Within r2SCAN, SrBiNbO6 (P-31c, no. 163) is found to have an electron band mass of 0.77 m_e. Fr2K4Fe2O5 (C2/m, no. 12) was studied in r2SCAN+U, where its electron band mass equals 0.50 m_e.